Computed values

We ran HSE on NbNaS6 [Cc] and found that its calculated band-gap energy is 2.50 eV.
When Mg8NiIr2 [C2/m] is calculated with r²SCAN, the reflectance dip wavelength is 460 nm and the R at the reflectance dip is 54 %.